Simulation summary

At the HSE06 hybrid DFT level, N at an interstitial site neighboring As at the Si position (Nᵢ–As_Si) in 4H-silicon carbide (4H polytype, charge +1, spin 1/2, on the quasi-cubic site of Si, about C1 symmetry, nucleus: C with 3 Si at 1.87 to 1.92 Å and 1 As at 1.89 Å, 2.84 Å from the atom with the most spin) shows an A_iso(¹³C) of 13.4 MHz, a ¹³C anisotropic hyperfine parameter b (A∥ = a + 2b) of 3.00 MHz, a Voronoi spin population of the atom of 0.026 electrons, a s-projected spin magnetization within the atom's PAW sphere of 0.002 electrons and a PAW-sphere p spin population of the atom of 0.014 electrons.